Q: What does ωB97M-V//ωB97X-D3(BJ) give for the gas-phase dissociative ionization e⁻ + RuO4 → RuO3⁺ + O + 2 e⁻ (remark: not checked against measurements; unsure, as CCSD(T) disagrees; the double hybrid and the other functionals disagree)?
A: The thermochemical onset at 0 K is 14.38 eV.

Task: estimate the B2GP-PLYP-D3(BJ)//ωB97X-D3(BJ) result for the gas-phase dissociative ionization e⁻ + Ni(CO)3(PMe3) → Ni(CO)3 + PMe3⁺ + 2 e⁻ (remark: not checked against measurements).
Answer: thermochemical onset at 0 K 9.71 eV

Task: estimate the PBE0-D3(BJ)//ωB97X-D3(BJ) result for the gas-phase dissociative electron attachment e⁻ + FeF2(CO)2 → FeF2(CO)⁻ + CO (remark: not checked against measurements).
Answer: thermochemical onset at 0 K -1.22 eV

Q: What does CCSD(T)//ωB97X-D3(BJ) give for the gas-phase dissociative ionization e⁻ + In(vinyl) → In⁺ + C2H3 + 2 e⁻ (remark: not checked against measurements)?
A: The thermochemical onset at 0 K is 8.34 eV.

Task: estimate the B2GP-PLYP-D3(BJ)//ωB97X-D3(BJ) result for the gas-phase dissociative electron attachment e⁻ + Mo(O)H → MoH + O⁻ (remark: not checked against measurements).
Answer: thermochemical onset at 0 K 4.69 eV

Q: What does B2GP-PLYP-D3(BJ)//ωB97X-D3(BJ) give for the gas-phase ion-pair formation e⁻ + Te(OMe) → Te⁻ + OCH3⁺ (rearranged) + e⁻ (remark: not checked against measurements)?
A: The thermochemical onset at 0 K is 7.46 eV.

Task: estimate the ωB97M-V//ωB97X-D3(BJ) result for the gas-phase dissociative electron attachment e⁻ + Ir(acac)(CO)2 → Ir(CO)2⁻ + acac (acac: acetylacetonato) (remark: not checked against measurements).
Answer: thermochemical onset at 0 K 2.74 eV

Task: estimate the PBE0-D3(BJ)//ωB97X-D3(BJ) result for the gas-phase ion-pair formation e⁻ + Ir(acac)(chd) → Ir(acac)⁻ + chd⁺ + e⁻ (acac: acetylacetonato, chd: 1,3-cyclohexadiene) (remark: not checked against measurements; a ground state's spin is unsure).
Answer: thermochemical onset at 0 K 11.50 eV

Task: estimate the r2SCAN-D4//ωB97X-D3(BJ) result for the gas-phase dissociative electron attachment e⁻ + Ni(CO)(PMe3) → Ni(CO)⁻ + PMe3 (remark: not checked against measurements).
Answer: thermochemical onset at 0 K 1.28 eV

Task: estimate the B2GP-PLYP-D3(BJ)//ωB97X-D3(BJ) result for the gas-phase dissociative electron attachment e⁻ + TeCl(SMe) → Te(SMe)⁻ + Cl (remark: not checked against measurements).
Answer: thermochemical onset at 0 K 0.67 eV

Task: estimate the ωB97M-V//ωB97X-D3(BJ) result for the reaction BFI(g) + e⁻ → BI⁺(g) + F⁻(g) + e⁻ (remark: not checked against measurements).
Answer: thermochemical onset at 0 K 11.56 eV

Q: What does B2GP-PLYP-D3(BJ)//ωB97X-D3(BJ) give for the reaction HfHF₂(g) + e⁻ → HfHF⁺(g) + F⁻(g) + e⁻ (remark: not checked against measurements)?
A: The thermochemical onset at 0 K is 10.84 eV.

Q: What does r2SCAN-D4//ωB97X-D3(BJ) give for the gas-phase dissociative electron attachment e⁻ + EtOH → CH2OH⁻ + CH3 (parent molecule: ethanol) (remark: not checked against measurements)?
A: The thermochemical onset at 0 K is 3.75 eV.

Q: What does PBE0-D3(BJ)//ωB97X-D3(BJ) give for the gas-phase dissociative ionization e⁻ + Mo(EtCp)(NO) → Mo(NO) + EtCp⁺ + 2 e⁻ (remark: not checked against measurements; a ground state's spin is unsure)?
A: The thermochemical onset at 0 K is 11.32 eV.

Q: What does B2GP-PLYP-D3(BJ)//ωB97X-D3(BJ) give for CHFCFCF₂⁻ formation from gas-phase CF₃CF=CHF by electron attachment with loss of a neutral fluorine atom (parent molecule: (Z)-1,2,3,3,3-pentafluoropropene) (remark: not checked against measurements)?
A: The thermochemical onset at 0 K is 3.63 eV.

Q: What does PBE0-D3(BJ)//ωB97X-D3(BJ) give for the gas-phase dissociative electron attachment e⁻ + Ru(Me-amd) → Ru + Me-amd⁻ (Me-amd: N,N'-dimethylacetamidinato) (remark: not checked against measurements; a ground state's spin is unsure; an atom's spin-orbit lowering may be too small)?
A: The thermochemical onset at 0 K is 1.10 eV.